| Formula | Symmetry | Method | Remark | Enthalpy of mixing ΔH_mix from the R3m end members LaYSbBi and LaLuSbBi [meV per atom] |
|---|---|---|---|---|
| La3YLu2Sb3Bi3 | Cm | AM05 | doubtful: it includes the strain energy of another functional's geometry | 0.916 |
| La3Y2LuSb3Bi3 | Cm | optB88-vdW | doubtful: it includes the strain energy of another functional's geometry | 0.772 |